First-principles data

formula & case & functional & remark & log10 of the ratio of the uptake rate on H-terminated Si to that on SiO2 at 150 °C & log10 of the ratio of the uptake rate on H-terminated Si to that on SiO2 at 250 °C \\
\hline
H-Si(100) (2×1, singly terminated dimer atoms) relative to a-SiO2 at a surface OH coverage of 4.1 nm⁻² & initial uptake of tricarbonyl(trimethylenemethane)ruthenium after the inhibitor acetic acid (100 Pa; a full layer wherever it stays), 10 Pa precursor partial pressure & transition-state theory on ωB97M-V//r²SCAN+rVV10 (no better than guessing on published processes) & r2SCAN+rVV10 missed its lab check on sticking probabilities; first steps on ideal surfaces, not a film's selectivity; one patch of a glass that a learned potential made; the reference surface relaxed to a lower form; the slab has a lower form; this approach missed its lab check on selectivity; uptake on H-terminated Si is rough; uptake on SiO2 may be too high & 1.3 & 1.5 \\